r2SCAN meta-GGA gives triclinic LaNiO4 (P-1) a density of 5.66 g/cm³, an energy above competing phases of 185 meV/atom and a cohesive energy of 5.22 eV/atom.
r2SCAN meta-GGA predicts that cubic OsGe (P213) has a density of 14.81 g/cm³, an energy above competing phases of 170 meV/atom and a cohesive energy of 5.88 eV/atom.
r2SCAN+U predicts that orthorhombic Ni5SiO10B2 (Pnma) has a density of 5.18 g/cm³ and an energy above competing phases of 0 meV/atom.
r2SCAN+U predicts that MgBeTe2 (I-42d) has a density of 4.32 g/cm³ and an energy above competing phases of 39 meV/atom.